Calculated properties

With r2SCAN+D3(BJ)-ATM, we obtain for a neutral vacant Ca site in a sheet of CaI₆Sr₂ (cell size N_atoms = 45) a net spin moment of the cell of 2 μB and a largest spin moment on one atom of 0.415 μB.

With DFT (PBEsol), we obtain for Si incorporated on the Sn sublattice in rhombohedral Co₄Ga₃Sn [R3̄m] (1 of 4 replaced) (remark: doubtful) a net spin moment of the cell of 6.911 μB.

With DFT (r2SCAN), we obtain for Ga substituting for Zn (site 1 of 5) in CdZn5SSe5 [P3m1] (1 in 15) (remark: doubtful: the moment doesn't fit the electron count, so bands are partly filled on this k-mesh) a net spin moment of the cell of 0.875 μB and a largest spin moment on one atom of 0.224 μB.

Calculations on a neutral vacant As site (site 4 of 5) in tetragonal As₄GaIn₃ [P4̄m2] (cell size N_atoms = 32) with r2SCAN+D4 (remark: doubtful) yield a net spin moment of the cell of 0.481 μB and a largest spin moment on one atom of 0.051 μB.

With r2SCAN+D3(BJ)-ATM, we obtain for P incorporated on the O sublattice (site 3 of 4) in orthorhombic Ba₂O₅W [Pnma] (1 of 20 replaced) (remark: doubtful) a net spin moment of the cell of 0.500 μB and a largest spin moment on one atom of 0.243 μB.

Calculations on a neutral vacant Cd site (site 7 of 7) in rhombohedral Cd₇HgS₇Se [R3m] (cell size N_atoms = 48) with DFT-LDA (remark: doubtful) yield a net spin moment of the cell of 0.455 μB and a largest spin moment on one atom of 0.142 μB.

With SCAN+rVV10, we obtain for a neutral Pb vacancy in Rb2PbTe2 [Ibam] (30-atom cell) a net spin moment of the cell of 1.999 μB and a largest spin moment on one atom of 0.121 μB.

With DFT (r2SCAN), we obtain for Ta incorporated on the Ge sublattice in chalcopyrite zinc germanium arsenide (Ta doping level: 10%) a net spin moment of the cell of 1 μB and a largest spin moment on one atom of 0.523 μB.

Calculations on a neutral Al vacancy (site 2 of 4) in ScAl2N3 [P3m1] (48-atom cell) with DFT (PBEsol) yield a net spin moment of the cell of 3 μB and a largest spin moment on one atom of 0.526 μB.

Calculations on neutral interstitial vanadium in orthorhombic NbO₁₀Ta₂V [Amm2] (cell size N_atoms = 28) with DFT (PBEsol) yield a net spin moment of the cell of 5 μB and a largest spin moment on one atom of 1.657 μB.

With DFT (PBEsol), we obtain for Zn substituting for Nb in LaNbO4 [I41/a] (1 in 10) a net spin moment of the cell of 3 μB and a largest spin moment on one atom of 0.465 μB.

Calculations on Cd incorporated on the Al sublattice in calcium titanate-type magnesium aluminate (1 of 20 replaced) with optB88-vdW yield a net spin moment of the cell of 1 μB and a largest spin moment on one atom of 0.258 μB.

With HSE06+D3(BJ), we obtain for P incorporated on the S sublattice (site 1 of 4) in trigonal Al₃Ga₅S₄Se₄ [P3m1] (1 of 12 replaced) (remark: doubtful) a net spin moment of the cell of 1 μB.

Calculations on Ge substituting for B in Li2AlBS4 [I-4] (1 in 8) with SCAN+rVV10 yield a net spin moment of the cell of 0.997 μB and a largest spin moment on one atom of 0.212 μB.

Calculations on Sb incorporated on the Pt sublattice in Cu3Au-type MnPt₃ (1 of 24 replaced) with DFT (r2SCAN) (remark: doubtful) yield a net spin moment of the cell of 36.14 μB.

With DFT-LDA, we obtain for a neutral Ge vacancy (site 2 of 7) in Sn5Ge7 [P3m1] (36-atom cell) (remark: doubtful) a net spin moment of the cell of 0.161 μB and a largest spin moment on one atom of 0.026 μB.

Calculations on Sc substituting for Mo (site 1 of 2) in WMoS4 [Cm] (1 in 6) with r2SCAN+D3(BJ) (remark: doubtful) yield a net spin moment of the cell of 0.236 μB and a largest spin moment on one atom of 0.076 μB.

Calculations on Pt substituting for Ni in PdNiF6 [R-3] (1 in 4) with DFT-LDA yield a net spin moment of the cell of 4 μB and a largest spin moment on one atom of 1.551 μB.

Calculations on Mo incorporated on the Si sublattice in pyrite-type N₂Si (1 of 16 replaced) with r2SCAN+rVV10 yield a net spin moment of the cell of 2 μB and a largest spin moment on one atom of 1.262 μB.

With SOGGA, we obtain for Ga incorporated on the Zn sublattice in monoclinic MnO₂S₂Sr₂Zn [Cm] (1 of 4 replaced) (remark: doubtful) a net spin moment of the cell of 0.044 μB and a largest spin moment on one atom of 4.066 μB.

With r2SCAN+D3(BJ), we obtain for vanadium incorporated on the Hf sublattice in trigonal HfS₄Se₂Zr₂ [P3m1] (1 of 4 replaced) a net spin moment of the cell of 1 μB and a largest spin moment on one atom of 1.450 μB.

Calculations on Te incorporated on the Nb sublattice in ferroelectric lithium niobate (Te doping level: 7.14%) with DFT (r2SCAN) yield a net spin moment of the cell of 1 μB and a largest spin moment on one atom of 0.151 μB.

Calculations on neutral interstitial Ru in tetragonal Ba₂N₂Ru [I4/mmm] (cell size N_atoms = 25) with SCAN+rVV10 (remark: doubtful: the moment doesn't fit the electron count, so bands are partly filled on this k-mesh) yield a net spin moment of the cell of 3.698 μB and a largest spin moment on one atom of 0.826 μB.

With AM05, we obtain for Ge incorporated on the Al sublattice in tetragonal AlGaHgTe₄ [I4̄] (1 of 5 replaced) (remark: doubtful: the moment doesn't fit the electron count, so bands are partly filled on this k-mesh) a net spin moment of the cell of 0.631 μB and a largest spin moment on one atom of 0.074 μB.

Calculations on Al incorporated on the Mn sublattice in tetragonal MnNa₂Se₄Sn [I4̄] (1 of 4 replaced) with DFT (PBEsol) (remark: doubtful: the moment doesn't fit the electron count, so bands are partly filled on this k-mesh) yield a net spin moment of the cell of 4.25 μB and a largest spin moment on one atom of 4.152 μB.

With DFT (PBEsol), we obtain for a neutral vacant Co site in orthorhombic CoCs₂Pd₂S₄ [Fmmm] (cell size N_atoms = 36) a net spin moment of the cell of 5 μB and a largest spin moment on one atom of 1.176 μB.

Calculations on a neutral vacant Cs site in trigonal CsH₆IrPb [P3m1] (cell size N_atoms = 72) with TASK yield a net spin moment of the cell of 1.004 μB and a largest spin moment on one atom of 0.158 μB.

Calculations on a neutral Cd antisite on the Te site (next to 1 Cd and 3 Mg) in monoclinic Cd₃Mg₂Se₃Te₂ [Cm] (cell size N_atoms = 30) with vdW-DF-C09 (remark: doubtful) yield a net spin moment of the cell of 0.000 μB and a largest spin moment on one atom of 0.000 μB.

With DFT (PBEsol), we obtain for Sn incorporated on the Nb sublattice in tetragonal KLaNaNbO₅ [P4/nmm] (1 of 4 replaced) a net spin moment of the cell of 1 μB and a largest spin moment on one atom of 0.094 μB.

With r2SCAN+D3(BJ), we obtain for a neutral vacant In site in rhombohedral InSe₃Y [R3̄] (cell size N_atoms = 30) a net spin moment of the cell of 2.998 μB and a largest spin moment on one atom of 0.342 μB.

With r2SCAN+D4, we obtain for Na incorporated on the Mg sublattice in rhombohedral C₂K₂MgO₆ [R3̄m] (1 of 4 replaced) (remark: doubtful: the moment doesn't fit the electron count, so bands are partly filled on this k-mesh) a net spin moment of the cell of 0.774 μB and a largest spin moment on one atom of 0.029 μB.

Calculations on Ni incorporated on the vanadium sublattice in scheelite-type yttrium orthovanadate (Ni doping level: 25%) with DFT (PBEsol) (remark: doubtful: two programs disagree under PBEsol) yield a net spin moment of the cell of 5 μB and a largest spin moment on one atom of 2.050 μB.